Calculated properties

We ran PBEsol on Au1 Pd1 Ti1 [Cmmm] (1/1 superlattice) and found that its formation enthalpy is -0.60 eV atom⁻¹.
When Lu1 S4 Ta1 [P2/m] is calculated with LDA (remark: doubtful: it includes the strain energy of another functional's geometry), the formation enthalpy is -1.43 eV atom⁻¹.
We ran PBEsol on Mo1 V4 [I4/m] and found that its formation enthalpy is -0.06 eV atom⁻¹.
We ran r2SCAN on Cu2AlGaO4 [P2/m] (1 + 1 superlattice) and found that its formation enthalpy is -1.89 eV atom⁻¹.
When TiTaRuNi3 [R3m] is calculated with BEEF-vdW (remark: doubtful: it includes the strain energy of another functional's geometry), the formation enthalpy is -0.24 eV atom⁻¹.
When F1 Mo1 Se1 Te1 [P2/m] (1/1 superlattice) is calculated with PBEsol (remark: doubtful: the cells may differ in a second way, such as a distortion that only some of them made, so their differences needn't come from the stated change), the formation enthalpy is -0.71 eV atom⁻¹.
We ran PBEsol on Ga4 Ge1 La2 Pd2 Si1 [Pmn2<sub>1</sub>] (2/2 superlattice) and found that its formation enthalpy is -0.76 eV atom⁻¹.
When Cd5 S1 Se1 Te4 Zn1 [P3m1] (1/1 superlattice) is calculated with PET-OMat-S+D3(BJ) (machine-learned potential), the formation enthalpy is -0.42 eV atom⁻¹.
We ran GAM on NaLiPbGeCl6 [R3] and found that its formation enthalpy is -1.34 eV atom⁻¹.
We ran r2SCAN on Ga2 K2 O2 S1 Te1 [Pmm2] (2/2 superlattice) and found that its formation enthalpy is -1.23 eV atom⁻¹.
When copper(I) tetrabromoaluminate [I-4] is calculated with r2SCAN, the formation enthalpy is -1.12 eV atom⁻¹.
When CdGeP2 [R3m] is calculated with PET-MAD-S 1.6 (machine-learned potential), the formation enthalpy is -0.02 eV atom⁻¹. In experiments on CdGeP2 (I-42d), the formation enthalpy is -97.2 kJ/mol, or -0.252 eV/atom.
We ran HSE06 on MgGeSbAs [I212121] (1 + 1 superlattice) and found that its formation enthalpy is -0.22 eV atom⁻¹.
When Hg5 Se2 Te4 Zn1 [P3m1] is calculated with r2SCAN, the formation enthalpy is -0.27 eV atom⁻¹.
We ran PET-MAD-S 1.6 (machine-learned potential) on Au4 La1 Sn4 Sr1 [P4mm] (1/1 superlattice) and found that its formation enthalpy is -0.60 eV atom⁻¹.
When Ge1 Po1 S1 [P2<sub>1</sub>/m] is calculated with HSE06 (remark: doubtful: it includes the strain energy of another functional's geometry), the formation enthalpy is 0.07 eV atom⁻¹.
We ran PBEsol on Co1 Mg2 Zn3 [R-3m] and found that its formation enthalpy is -0.16 eV atom⁻¹.
We ran LDA on Pt2 Sc3 [P-3m1] (remark: doubtful: it includes the strain energy of another functional's geometry) and found that its formation enthalpy is -1.05 eV atom⁻¹.
We ran PBEsol on ScCo2Ga2 [I4/mmm] and found that its formation enthalpy is -0.36 eV atom⁻¹.
We ran r2SCAN on Co1 Cr4 Rh1 [F-43m] (1/1 superlattice) and found that its formation enthalpy is 0.35 eV atom⁻¹.
When Na1 Sb1 Sr1 [F-43m] is calculated with RPA@r²SCAN, the formation enthalpy is -0.95 eV atom⁻¹.
When RbBrCl2 [R-3m] is calculated with PBEsol+D3, the formation enthalpy is -1.33 eV atom⁻¹. Measurements on RbBrCl2 (phase not stated) find a formation enthalpy of -116.2 kcal/mol (298 K).
When As1 Ir1 La1 Ru1 Si1 [P4mm] (1/1 superlattice) is calculated with r²SCAN+rVV10, the formation enthalpy is -0.96 eV atom⁻¹.
When Ca2AuN [Cmcm] is calculated with r2SCAN, the formation enthalpy is -0.93 eV atom⁻¹.
When Co1 Mn1 Ni2 [P4/mmm] is calculated with WC (remark: doubtful: it includes the strain energy of another functional's geometry), the formation enthalpy is -0.02 eV atom⁻¹.
We ran PET-MAD-S 1.6 (machine-learned potential) on Ca2LiCdGa6 [P-4m2] (2 + 2 superlattice) and found that its formation enthalpy is -0.43 eV atom⁻¹.
We ran HSE06 on L12 Pt3Pb [Pm-3m] (remark: doubtful: it includes the strain energy of another functional's geometry) and found that its formation enthalpy is -0.26 eV atom⁻¹.
When Ga4 S2 Se1 Te1 [P3m1] (1/1 superlattice) is calculated with vdW-DF-cx (remark: doubtful: it includes the strain energy of another functional's geometry), the formation enthalpy is -0.55 eV atom⁻¹.
When Co1 Ir2 Mn1 [P4/mmm] is calculated with mBEEF (remark: doubtful: it includes the strain energy of another functional's geometry), the formation enthalpy is -0.12 eV atom⁻¹.
When ordered GaAs<sub>0.5</sub>Sb<sub>0.5</sub> [R-3m] is calculated with r2SCAN (remark: doubtful: it includes the strain energy of another functional's geometry), the formation enthalpy is 0.01 eV atom⁻¹.
When Co4 Ir1 [I4/m] is calculated with PBEsol, the formation enthalpy is 0.04 eV atom⁻¹.
We ran TM on ZrTiSe2H2Br2 [R3m] (1 + 1 superlattice) (remark: doubtful: it includes the strain energy of another functional's geometry) and found that its formation enthalpy is -1.16 eV atom⁻¹.